According to LAK on r2SCAN geometries, the 24 Ga atoms in amorphous InGaZnO4 with a low mass density of 5.53 g cm⁻³ (quenched, defect-free, sample ID 6) (remark: such values missed their lab check; a learned potential made the glass) has a mean size of the quadrupole coupling C_Q of ⁷¹Ga (over all) of 16.4 MHz, a mean size of the quadrupole coupling C_Q of ⁷¹Ga (over the 21 bonded to 4 O) of 16.6 MHz and a mean size of the quadrupole coupling C_Q of ⁷¹Ga (over the 3 bonded to 5 O) of 15.2 MHz.

According to HSE06 on r2SCAN geometries, the 14 Ga atoms in amorphous InGaZnO_x (In/Ga/Zn molar ratio 2/1/2) (quenched, defect-free, sample ID 4) (remark: such values missed their lab check; a learned potential made the glass) has a mean size of the quadrupole coupling C_Q of ⁷¹Ga (over all) of 16.5 MHz, a mean size of the quadrupole coupling C_Q of ⁷¹Ga (over the 10 bonded to 4 O) of 16.5 MHz and a mean size of the quadrupole coupling C_Q of ⁷¹Ga (over the 3 bonded to 5 O) of 17.5 MHz.

At the HSE06 on r2SCAN geometries level, the 6 Ga atoms in amorphous InGaZnO_x (In/Ga/Zn molar ratio 5/1/6) (quenched, defect-free, sample ID 2) (remark: such values missed their lab check; a learned potential made the glass) shows a mean size of the quadrupole coupling C_Q of ⁷¹Ga (over all) of 19.1 MHz and a mean size of the quadrupole coupling C_Q of ⁷¹Ga (over the 5 bonded to 4 O) of 18.2 MHz.

At the HSE06 on r2SCAN geometries level, the 36 Ga atoms in amorphous InGaZnO_x (In/Ga/Zn molar ratio 1/2/1) (quenched, defect-free, sample ID 2) (remark: such values missed their lab check; a learned potential made the glass) shows a mean size of the quadrupole coupling C_Q of ⁷¹Ga (over all) of 16.1 MHz, a mean size of the quadrupole coupling C_Q of ⁷¹Ga (over the 24 bonded to 4 O) of 15.8 MHz and a mean size of the quadrupole coupling C_Q of ⁷¹Ga (over the 12 bonded to 5 O) of 16.6 MHz.